Compound	Symmetry	Method	Cell volume per atom [Å3/atom]
RuFeS$_{4}$	No. 10	DFT-PBEsol	14.0